Al<sub>5</sub>Co<sub>4</sub>Rh [P4/mmm] by DFT-PBEsol => formation energy per atom -0.70 eV per atom
ScGeTe<sub>4</sub> [Cmc2<sub>1</sub>] by SOGGA (remark: doubtful: it includes the strain energy of another functional's geometry) => formation energy per atom -0.48 eV per atom
CaH<sub>4</sub>SeO<sub>6</sub> [C2/c] by MACE-MPA-0 (machine-learned potential) => formation energy per atom -1.52 eV per atom; vs measured: formation enthalpy = -1.474 eV/atom (298 K)
MoWS<sub>2</sub>Se<sub>2</sub> [Pmc2<sub>1</sub>] by vdW-DF3-opt2 (remark: doubtful: it includes the strain energy of another functional's geometry) => formation energy per atom -0.84 eV per atom
In4Al3GaS6Se2, sheet by TPSS (remark: doubtful: it includes the strain energy of another functional's geometry) => formation energy per atom -0.67 eV per atom
CoW<sub>2</sub>Mo<sub>3</sub>Ta<sub>6</sub> [Immm] by PET-OMat-S (machine-learned potential) => formation energy per atom -0.14 eV per atom
ordered In<sub>0.6</sub>Ga<sub>0.4</sub>N [R3m] by DFT (LDA) (remark: doubtful: it includes the strain energy of another functional's geometry) => formation energy per atom -0.36 eV per atom
NaBi2NbO6 [P21/c] by DFT-r2SCAN => formation energy per atom -1.98 eV per atom